First-principles data

Crystal & Space group & Method & Remark & Magnetic moment per atom [μB/atom] & lab value \\
\hline
PbPtSe3 & P21/m & r2SCAN+rVV10 & - & 0.00 & - \\
orthorhombic CrO₃ & Pnma & r2SCAN+rVV10 & - & 0.00 & - \\
cubic TaIrBe₂ & F-43m & HSE06 & - & 0.00 & - \\
cubic Hf₆Co₂₃ & Fm-3m & r²SCAN & the magnetic order is undecided & 1.14 & saturation moment per atom = 0.523 μB (Th6Mn23 type) \\
monoclinic Ni₃GeO₅ & C2/m & r2SCAN+U & - & 0.00 & - \\
Ti2Fe2Ir2ZnSi & R-3m & GGA-PBEsol & - & 0.00 & - \\
orthorhombic Co₅B₁₆ & Pmma & r²SCAN & - & 0.00 & - \\
hexagonal CsCoMn₂O₆ & P6₃/mcm & r2SCAN+U & the magnetic order is undecided & 0.60 & - \\
PaNi4As2 & P42/mnm & r²SCAN & - & 0.00 & - \\
tetragonal Ta₃Tc & P4/nmm & r²SCAN & - & 0.00 & - \\
Mg3NiSi2O8 & R-3m & r2SCAN+U & - & 0.00 & - \\
NaSnP & P63mc & r2SCAN+rVV10 & - & 0.00 & - \\
orthorhombic RaBa₂Cu₂O₅ & Cmcm & r2SCAN+U & - & 0.00 & - \\
orthorhombic LaRu₂IrB₂ & Cmmm & r²SCAN & - & 0.00 & - \\
orthorhombic NdAsSe & Amm2 & r2SCAN+rVV10 & 4f moments left out & 0.00 & - \\
orthorhombic ZrSn₂Se₄ & Pbam & r2SCAN+rVV10 & - & 0.00 & - \\